Simulation summary

## an S vacancy near the interface of h-BN on monolayer MoS2, 1.5 Å into the monolayer MoS2 from interface 2, at a site bonded to 3 Mo
HISS results
remark: one site in one model; includes a wider rearrangement of the stack; not converged with the cell's size; a broken-symmetry spin state; the same calculation in HSE06 missed its lab check
(0/-1) charge transition level above the VBM of monolayer MoS2: 1.26 eV